Simulation summary

Calculations on a defect pair of antisite Si on the N sublattice and a substitutional Al impurity at the Si site in beta-Si₃N₄ (most stable geometry for each charge state) with DD-r²SCAN (remark: the pair may not be bound; its two charges lie on unlike sites or axes; not checked against measurements) yield a (-2/0) CTL above the VBM of 4.28 eV, a pressure derivative of the (0/-2) level position above the valence-band maximum of -12 meV/GPa and a pressure coefficient of EC − ε(0/-2) of 26 meV/GPa.
Calculations on interstitial Ni in C-type Y₂O₃ with r²SCAN with HSE06 band edges (remark: a lower state may be missing; less sure for a partly filled d or f shell; an unsure finite-size correction; the carriers may be the host's own; a charge may not be stable; the host's gap may be too narrow) yield a (+3/+4) CTL above the VBM of 0.32 eV and a (+3/+4) CTL below the CBM of 5.34 eV.
With G0W0 from r²SCAN + r²SCAN relaxation energies, we obtain for interstitial Ti in Al7BN8 in Cm (an ordered alloy) (remark: a lower state may be missing; the guest may have taken a host atom's site; less sure for a partly filled d or f shell; an unsure finite-size correction; the host's gap may be too narrow; not converged with the cell's size; not checked against measurements) a (+2/+4) CTL above the VBM of 1.55 eV.
With hybrid DFT (HSE06), we obtain for a defect pair of a substitutional P impurity at the Si site and a substitutional Al impurity at the Si site in Si₂N₂O in Cmc2₁ (most stable geometry for each charge state) (remark: the pair may not be bound; not checked against measurements) a (-2/0) CTL above the VBM of 5.36 eV, a pressure derivative of the (0/-2) level position above the valence-band maximum of 45 meV/GPa and a pressure coefficient of EC − ε(0/-2) of 13 meV/GPa.
With HISS, we obtain for Ca on Ga's site next to a vacancy of Ga in β-Ga2O3 in C2/m (on the Ga site with 4 O neighbours at a mean 1.84 Å and the Ga site with 6 O neighbours at a mean 2.00 Å, net spin 2 μB at charge 0 and 1 μB at charge -1) (remark: the same atoms are lower as another defect; this method missed its lab check) a (-1/0) CTL above the VBM of 2.35 eV and a (-1/0) CTL below the CBM of 3.04 eV.
Calculations on Cd on Al's site in AlSb in F-43m with DD-RSH-CAM (remark: spin-orbit coupling matters here, and is left out; may be too deep; not converged with the cell's size; this method missed its lab check) yield a (-1/0) CTL above the VBM of 0.35 eV and a (-1/0) CTL below the CBM of 1.44 eV.
With hybrid DFT (HSE06), we obtain for a defect pair of interstitial F and a C self-interstitial in 4H-SiC (most stable geometry for each charge state) (remark: not checked against measurements) a (-3/-2) CTL above the VBM of 3.00 eV, a pressure derivative of the (-2/-3) level position above the valence-band maximum of 15 meV/GPa and a pressure coefficient of EC − ε(-2/-3) of -13 meV/GPa.
Calculations on O on C's site next to a vacancy of C in C in Fd-3m (net spin 3 μB at charge -1 and 2 μB at charge -2) with hybrid DFT (HSE06) (remark: the spin is unsure) yield a (-2/-1) CTL above the VBM of 4.88 eV and a (-2/-1) CTL below the CBM of 0.41 eV.
Calculations on a defect pair of a N vacancy and a substitutional Zn impurity at the Ga site in wurtzite GaN in P6₃mc (spin-polarized, total moment 1 μB at charge state +1 and 0 μB at charge state 0) with hybrid DFT (HSE06) (remark: one charge is never the lowest (negative U)) yield a (0/+1) CTL above the VBM of 0.86 eV and a (0/+1) CTL below the CBM of 2.36 eV.
With r²SCAN with HSE06 band edges + a polaron self-interaction correction, we obtain for a substitutional Pt impurity at the Ti site in Pb₂ZrTiO₆ in R3m (remark: spin-orbit coupling matters here, and is left out; less sure for a partly filled d or f shell; may be too deep; the host's gap is unsure) a (0/+1) CTL above the VBM of 0.68 eV and a (0/+1) CTL below the CBM of 3.20 eV.
Calculations on one Ag interstitial in organosilicate glass (SiCOH) with one CH3 per Si (cell average, taking the minimum-energy configuration from each cell) with PBEsol on r²SCAN geometries (remark: not checked against measurements; the glass is a bond-switching model) yield a (0/+1) CTL above the VBM of 3.12 eV and a (-1/0) CTL above the VBM of 3.63 eV.
With DD-RSH-CAM, we obtain for a substitutional Br impurity at the F site in orthorhombic YF₃ (Wyckoff 4c, local environment 3 × Y and 8 × F, avg. neighbor distance 2.63 Å) (remark: the carriers may be the host's own; a charge may not be stable; the host's gap may be too wide) a (-4/-3) CTL above the VBM of 12.36 eV and a (-4/-3) CTL below the CBM of 1.16 eV.
With hybrid DFT (HSE06), we obtain for interstitial P in stibnite Sb2S3 in Pnma (remark: a lower state may be missing; an unsure finite-size correction; this method missed its lab check) a (+3/+5) CTL above the VBM of 0.67 eV and a (+3/+5) CTL below the CBM of 1.17 eV.
Calculations on interstitial Ta in normal spinel MgAl₂O₄ with DD-RSH-CAM (remark: a lower state may be missing; spin-orbit coupling matters here, and is left out; less sure for a partly filled d or f shell; the host's gap may be too wide; this method missed its lab check) yield a (+3/+4) CTL above the VBM of 4.97 eV, a (+3/+4) CTL below the CBM of 4.26 eV, a (+2/+3) CTL above the VBM of 6.23 eV, a (+2/+3) CTL below the CBM of 3.00 eV, a (+1/+2) CTL above the VBM of 7.32 eV and a (+1/+2) CTL below the CBM of 1.92 eV.
With DFT (r2SCAN), we obtain for an Mo atom dissolved interstitially in amorphous Ta₃N₅ (cell average, taking the minimum-energy configuration from each cell) (remark: not checked against measurements; a learned potential made the glass; charge or spin leaves the guest in some cells; a charge between them is left out, as it didn't stay on the guest) a (0/+2) CTL above the VBM of 1.43 eV.
Calculations on a substitutional Br impurity at the P site in InAl₃P₄ in P4̄3m (atomically ordered alloy) with r²SCAN with HSE06 band edges (remark: the host's gap may be too narrow) yield a (0/+2) CTL above the VBM of 1.98 eV and a (0/+2) CTL below the CBM of 0.43 eV.
With DFT (r2SCAN), we obtain for an Ir atom dissolved interstitially in amorphous ZrSiO₄ (cell average, taking the minimum-energy configuration from each cell) (remark: not checked against measurements; a learned potential made the glass) a (+2/+3) CTL above the VBM of 1.30 eV, a (+1/+2) CTL above the VBM of 1.69 eV, a (0/+1) CTL above the VBM of 2.94 eV and a (-1/0) CTL above the VBM of 3.04 eV.
With DFT (r2SCAN), we obtain for B on Si's site next to P on Si's site in α-quartz SiO2 in P3221 (net spin 0 μB at charge 0 and 1 μB at charge -1, in a metastable form at charge 0) (remark: one charge is never the lowest (negative U); this method missed its lab check) a (-1/0) CTL above the VBM of 6.47 eV and a (-1/0) CTL below the CBM of 0.13 eV.
Calculations on a substitutional Sr impurity at the Ga site in GaAl₇N₈ in Cm (atomically ordered alloy) with DD-RSH-CAM (remark: a lower state may be missing; this method missed its lab check) yield a (+1/+2) CTL above the VBM of 0.80 eV, a (+1/+2) CTL below the CBM of 5.19 eV, a (0/+1) CTL above the VBM of 1.28 eV, a (0/+1) CTL below the CBM of 4.71 eV, a (-1/0) CTL above the VBM of 2.02 eV and a (-1/0) CTL below the CBM of 3.97 eV.
With DD-r²SCAN, we obtain for a substitutional Sn impurity at the Zr site in monoclinic ZrO₂ (spin-polarized, total moment 0 μB at charge state 0 and 1 μB at charge state -1) (remark: one charge is never the lowest (negative U)) a (-1/0) CTL above the VBM of 5.16 eV and a (-1/0) CTL below the CBM of 0.85 eV.
With r²SCAN with HSE06 band edges, we obtain for interstitial Fe in Dy2O3 in Ia-3 (remark: a lower state may be missing; less sure for a partly filled d or f shell; the host's gap may be too narrow) a (+1/+2) CTL above the VBM of 2.86 eV, a (+1/+2) CTL below the CBM of 2.59 eV, a (0/+1) CTL above the VBM of 4.52 eV, a (0/+1) CTL below the CBM of 0.93 eV, a (-1/0) CTL above the VBM of 5.23 eV and a (-1/0) CTL below the CBM of 0.22 eV.
With hybrid DFT (HSE06), we obtain for Ca on Ga's site in zinc-blende GaP in F-43m (remark: a charge may not be stable; not checked against measurements) a (0/+1) CTL above the VBM of 0.12 eV, a (0/+1) CTL below the CBM of 2.14 eV, a (-1/0) CTL above the VBM of 0.35 eV and a (-1/0) CTL below the CBM of 1.91 eV.
Calculations on an extra Ta atom in amorphous Al2O3 (mean over cells' lowest sites) with DFT (r2SCAN) (remark: not checked against measurements; a learned potential made the glass) yield a (+3/+4) CTL above the VBM of 1.93 eV, a (+2/+3) CTL above the VBM of 2.64 eV, a (+1/+2) CTL above the VBM of 3.38 eV and a (0/+1) CTL above the VBM of 3.64 eV.
Calculations on an interstitial atom of H sitting inside the free-standing GaS monolayer with r²SCAN+rVV10 (remark: one charge is never the lowest in HSE06 (negative U); such values missed their lab check) yield a (0/+1) CTL above the VBM of 1.74 eV, a (0/+1) CTL below the CBM of 1.07 eV, a charge-state transition energy E(+1/0) on the absolute vacuum scale of -4.76 eV, a (-1/0) CTL above the VBM of 1.41 eV, a (-1/0) CTL below the CBM of 1.39 eV and a charge-state transition energy E(0/-1) on the absolute vacuum scale of -5.08 eV.
Calculations on a vacancy of Pt beside an adatom of H in free-standing monolayer 1T-PtSe2 with r²SCAN+rVV10 (remark: depends on the cell's size; the same atoms are lower as another defect; such values missed their lab check) yield a (-1/0) CTL above the VBM of 1.29 eV, a (-1/0) CTL below the CBM of 0.28 eV and a charge-state transition energy E(0/-1) on the absolute vacuum scale of -4.66 eV.
Calculations on a defect pair of an O vacancy and a substitutional S impurity at the O site in wurtzite ZnO in P6₃mc (spin-polarized, total moment 1 μB at charge state +1 and 0 μB at charge state 0) with DFT (r2SCAN) (remark: one charge is never the lowest (negative U); this method missed its lab check) yield a (0/+1) CTL above the VBM of 0.46 eV and a (0/+1) CTL below the CBM of 0.80 eV.
Calculations on scandium atom replacing selenium in a free-standing 2H-WSe₂ monolayer with dielectric-dependent range-separated hybrid r²SCAN (remark: such values missed their lab check) yield a (0/+1) CTL above the VBM of 0.66 eV, a (0/+1) CTL below the CBM of 1.92 eV, a charge-state transition energy E(+1/0) on the absolute vacuum scale of -5.11 eV, a (-1/0) CTL above the VBM of 1.75 eV, a (-1/0) CTL below the CBM of 0.83 eV and a charge-state transition energy E(0/-1) on the absolute vacuum scale of -4.02 eV.
Calculations on Co on La's site in hexagonal La2O3 in P-3m1 (net spin 6 μB at charge +2 and 5 μB at charge +1) with hybrid DFT (HSE06) (remark: the same atoms are lower as another defect; the spin is unsure; the host itself traps this carrier about as well) yield a (+1/+2) CTL above the VBM of 0.61 eV and a (+1/+2) CTL below the CBM of 4.63 eV.
With G0W0 from r²SCAN + r²SCAN relaxation energies, we obtain for interstitial As in PbZrO3 in Pbam (remark: a lower state may be missing; an unsure finite-size correction; the host's gap is unsure; not converged with the cell's size; not checked against measurements) a (+3/+5) CTL above the VBM of 1.66 eV.
Calculations on interstitial Ni in zircon (ZrSiO₄) with hybrid DFT (HSE06) (remark: a lower state may be missing; less sure for a partly filled d or f shell; the carriers may be the host's own; a charge may not be stable; the host's gap may be too narrow; this method missed its lab check) yield a (-2/0) CTL above the VBM of 5.88 eV and a (-2/0) CTL below the CBM of 0.57 eV.
With hybrid DFT (HSE06), we obtain for O at an interstitial site in amorphous Ga-Zn oxide (Ga:Zn = 2:1 at. ratio) (at a site where it rests at charge 0 as a peroxide ion, with O bonded to Ga at 1.90 Å, and O bonded to Zn at 2.05 Å, Zn at 2.08 Å, Ga at 2.19 Å) (remark: a learned potential made the glass; not checked against measurements, and a related check on crystals missed; one site in one model; includes a lasting rearrangement of the glass) a (-2/0) CTL above the VBM of 1.87 eV.
Calculations on interstitial Y in amorphous SiBCN containing 8% H (cell average, taking the minimum-energy configuration from each cell) with r²SCAN+rVV10 on r²SCAN geometries (remark: not checked against measurements; the glass is a bond-switching model; the guest binds to a flaw of the glass in some cells; a charge between them is left out, as it didn't stay on the guest) yield a (+1/+3) CTL above the VBM of 0.05 eV.